Simulation summary

| Compound | Symmetry | System | Functional | Lowest optical phonon frequency at Γ (imaginary shown as negative) [cm^-1] |
|---|---|---|---|---|
| orthorhombic NiFe5Pt2 | Cmmm, orthorhombic | - | MACE-MPA-0 (machine-learned potential) | 79.18 |
| AuPd2 | P-3m1 | on the lattice of AuAg2 | PET-OMAD-S (machine-learned potential) | 59.93 |